First-principles data

## cubic K2SiF6 (110) on cubic MgAl2O4 (110)
r2SCAN+rVV10 results
work of separation W_sep: 0.701 J m-2
shortest interfacial contact distance: 1.90 Å
interface dipole Δ: -1.26 eV

## face-centered cubic Pb (100) on monoclinic As2S3 (010)
r2SCAN+rVV10 results
remark: this method failed a lab check: work of separation
work of separation W_sep: 0.400 J m-2

## tetragonal SnO2 (101) on monoclinic Nb2O5 (100)
r2SCAN+rVV10 results
work of separation W_sep: 3.12 J m-2
shortest interfacial contact distance: 2.07 Å
interface dipole Δ: -0.133 eV

## Fm-3m BaF2(110) on Pnma BeAl2O4(010)
r2SCAN+rVV10 results
work of separation W_sep: 1.04 J m-2
shortest interfacial contact distance: 1.77 Å
interface dipole Δ: -1.51 eV

## F-43m ZnSe(110) on Pnma MoO3(100)
r2SCAN+rVV10 results
work of separation W_sep: 0.299 J m-2
shortest interfacial contact distance: 2.14 Å
interface dipole Δ: -0.791 eV

## tetragonal Nb4O5 (100) on hexagonal WC (10-10)
r2SCAN+rVV10 results
work of separation W_sep: 4.06 J m-2
shortest interfacial contact distance: 2.00 Å
CPD: -0.942 eV

## Fd-3m La2Zr2O7(110) on R-3c PrAlO3(11-20), fit 2
r2SCAN+rVV10 results
work of separation W_sep: 1.47 J m-2
shortest interfacial contact distance: 1.85 Å
interface dipole Δ: -0.791 eV

## I-42d CuInSe2(110) on Fm-3m PbF2(110)
r2SCAN+rVV10 results
work of separation W_sep: 0.627 J m-2
shortest interfacial contact distance: 2.12 Å
interface dipole Δ: 1.10 eV

## orthorhombic Ni2Si (101) on rhombohedral Bi2Te2Se (0001)
r2SCAN+rVV10 results
remark: this method failed a lab check: work of separation
work of separation W_sep: 1.01 J m-2

## P21/c Ba2Bi2O5(100) on P-3m1 SnS2(0001)
r2SCAN+rVV10 results
work of separation W_sep: 0.288 J m-2
shortest interfacial contact distance: 3.13 Å
interface dipole Δ: -0.409 eV

## cubic SnTe (100) on tetragonal Cs2HgO2 (110), fit 3
r2SCAN+rVV10 results
work of separation W_sep: 0.452 J m-2
shortest interfacial contact distance: 2.17 Å
interface dipole Δ: 2.45 eV

## Fm-3m MgS(100) on I4/mmm Ba2ZrS4(001)
r2SCAN+rVV10 results
work of separation W_sep: 0.451 J m-2
shortest interfacial contact distance: 2.68 Å
interface dipole Δ: 0.831 eV